DFT results

| Crystal | Symmetry | System | Theory | Remark | E_sol relative to the pure solute element [eV] |
|---|---|---|---|---|---|
| Zr3RuO | Cmcm | single rhodium impurity atom | DFT (r2SCAN) | it replaces Ru; with a chemical potential of -1.31 eV for the replaced atom | -1.86 |